{"formula": "51R-SiC", "sg": "R3m", "case": "+1.5% [0001] uniaxial strain, lateral dimensions fixed", "xc": "Tersoff (force field)", "energy difference ΔE with respect to the unstrained lattice [meV atom⁻¹]": 3.917, "applied uniaxial stress (σ > 0 for tension) [GPa]": 8.199}